formula; space group; theory; superconducting temperature by isotropic Eliashberg theory [K]
B1 N1 Sc3; R3̄m; isotropic Eliashberg theory in PBEsol; 0.0